DFT results

Calculations on CuCd$_{2}$GaTe$_{4}$ in I-42m, No. 121 with the study of doping limits (r2SCAN, against HSE06's band edges) yield a CBM energy minus n-type Fermi-level pinning energy of 0.37 eV, a p-type Fermi level limit above E$_{v}$ of 0.23 eV and a larger of the n-type and p-type doping limits of 0.37 eV.